Computed values

| Formula | Space group | Case | Theory | ΔE_f [eV] |
|---|---|---|---|---|
| Co3Ni4Cu | P2/m | neutral Ni-on-Co antisite (site 1 of 2), 32-atom cell, from the pure elements | PBEsol | -0.1 |